First-principles data

Compound & Symmetry & Case & Theory & Remark & Result \\
\hline
BaCr$_2$O$_5$ & Pmmn, no. 59 & +4.5% uniaxial strain along [001] & PBEsol & - & E$_{strain}$ 3.392 meV/atom; uniaxial stress (tension positive) 1.831 GPa \\
CrPt$_4$Ni$_3$ & I4/mmm, no. 139 & -2.4% uniaxial strain along [001] & PBEsol & - & E$_{strain}$ 4.750 meV/atom; uniaxial stress (tension positive) -4.601 GPa \\
rhombohedral BiAlO$_3$ & - & -1% biaxial strain in the (11-20) plane & PBEsol & - & E$_{strain}$ 2.189 meV/atom; average in-plane stress (tensile positive) -2.881 GPa \\
Na$_2$CuSbS$_4$ & Amm2, no. 38 & -3% biaxial strain in the (001) plane & MACE-MPA-0 (machine-learned potential) & doubtful: it relaxed to a cell whose proportions differ from the given one's by over 8% & E$_{strain}$ 3.248 meV/atom; average in-plane stress (tensile positive) -0.629 GPa \\
WRu$_2$Pt & Amm2, no. 38 & -1% biaxial strain in the (001) plane & PET-OMat-S (machine-learned potential) & - & E$_{strain}$ 4.278 meV/atom; average in-plane stress (tensile positive) -4.728 GPa \\
SiGe & P$\bar{6}$m2, no. 187 & -1.5% biaxial strain in the (10-10) plane & GFN1-xTB (tight binding) & - & E$_{strain}$ 4.880 meV/atom; average in-plane stress (tensile positive) -2.216 GPa \\
RbCdInI$_4$Br$_2$ & C2, no. 5 & +1.5% biaxial strain in the (001) plane, other dimensions held & PBEsol & - & E$_{strain}$ 1.770 meV/atom; average in-plane stress (tensile positive) 0.514 GPa \\
InB3N2P2 & Pmm2 & -3% biaxial strain in the (010) plane & rev-vdW-DF2 & - & E$_{strain}$ 49.37 meV/atom; average in-plane stress (tensile positive) -19.88 GPa \\
Ge$_7$Si & P$\bar{4}$m2, no. 115 & -2.4% biaxial strain in the (001) plane, other dimensions held & MACE-MPA-0 (machine-learned potential) & - & E$_{strain}$ 14.90 meV/atom; average in-plane stress (tensile positive) -4.589 GPa \\
In$_4$Al$_3$P$_5$As$_2$ & R3m, no. 160 & +3% uniaxial strain along [11-20] & PBEsol & - & E$_{strain}$ 6.043 meV/atom; uniaxial stress (tension positive) 2.685 GPa \\
RbSc5Te8 & C2/m & -1% uniaxial strain along [100] & MACE-MPA-0+D3(BJ) (machine-learned potential) & - & E$_{strain}$ 0.447 meV/atom; uniaxial stress (tension positive) -0.477 GPa \\
trirutile MgBi$_2$O$_6$ & - & +3% uniaxial strain along [110], other dimensions held & PBEsol & - & E$_{strain}$ 8.772 meV/atom; uniaxial stress (tension positive) 7.464 GPa \\
Fe9Al8In4 & P1 & +2.25% biaxial strain in the (100) plane, other dimensions held & SevenNet-l3i5 (machine-learned potential) & - & E$_{strain}$ 11.45 meV/atom; average in-plane stress (tensile positive) 5.070 GPa \\
Zr$_2$W$_3$TiC$_6$ & P4mm, no. 99 & +2% biaxial strain in the (100) plane, other dimensions held & PET-OMat-S (machine-learned potential) & - & E$_{strain}$ 17.51 meV/atom; average in-plane stress (tensile positive) 12.01 GPa \\
Ga8P4As3Sb & P3m1 & +2% uniaxial strain along [11-20], other dimensions held & r2SCAN & - & E$_{strain}$ 3.462 meV/atom; uniaxial stress (tension positive) 2.621 GPa \\
Ca$_2$PbCl$_6$ & P$\bar{3}$1m, no. 162 & +0.75% biaxial strain in the (0001) plane & rev-vdW-DF2 & - & E$_{strain}$ 0.403 meV/atom; average in-plane stress (tensile positive) 0.360 GPa \\
6H-SiC & P63mc & +3.6% shear strain between [11-20] and [1-100] & PET-OMAD-S (machine-learned potential) & - & E$_{strain}$ 7.365 meV/atom; τ$_{shear}$ 6.354 GPa \\
2H-CuAlO$_2$ & - & +2.25% shear strain between [1-100] and [0001] & rigid-ion Morse (force field) & - & E$_{strain}$ -0.445 meV/atom; τ$_{shear}$ -0.621 GPa \\
TaNb$_4$Ru$_5$ & P2/m, no. 10 & +2.4% uniaxial strain along [001] & PET-OMat-S (machine-learned potential) & - & E$_{strain}$ 5.780 meV/atom; uniaxial stress (tension positive) 4.787 GPa \\
Si$_3$Ge$_7$ & I$\bar{4}$m2, no. 119 & +1.6% uniaxial strain along [100] & PET-OMAD-S (machine-learned potential) & - & E$_{strain}$ 1.873 meV/atom; uniaxial stress (tension positive) 1.728 GPa \\
LaIrAs & I4$_1$md, no. 109 & -4.5% uniaxial strain along [100] & PBEsol & - & E$_{strain}$ 10.59 meV/atom; uniaxial stress (tension positive) -3.660 GPa \\
beta-Sn & - & +2.4% uniaxial strain along [001] & GFN1-xTB (tight binding) & - & E$_{strain}$ 10.81 meV/atom; uniaxial stress (tension positive) 5.910 GPa \\
orthorhombic-I ZrO$_2$ & Pbca, no. 61 & +1.6% biaxial strain in the (001) plane, other dimensions held & PET-OMAD-S (machine-learned potential) & - & E$_{strain}$ 8.046 meV/atom; average in-plane stress (tensile positive) 7.098 GPa \\
Co$_2$Pt & P$\bar{3}$m1, no. 164 & +2% biaxial strain in the (0001) plane & MACE-MPA-0 (machine-learned potential) & - & E$_{strain}$ 14.18 meV/atom; average in-plane stress (tensile positive) 8.278 GPa \\